1. TiVSi (Pnma): DFT (r2SCAN) shear modulus 101 GPa, Young's modulus 253 GPa
2. FrAgAt2 (I4/mcm): r2SCAN+rVV10 volume 42.7 Å³ per atom
3. MgPd2Al (Fm-3m): DFT (PBE) net moment 0.00 μB per atom
4. rutile MgF2 (P42/mnm): DFT (r2SCAN) shear modulus 55 GPa, Young's modulus 141 GPa [experimental value: shear modulus 55.06 GPa (rutile, polycrystal, 298 K, ultrasonic pulse), Young's modulus 114 GPa (polycrystal, hot-pressed)]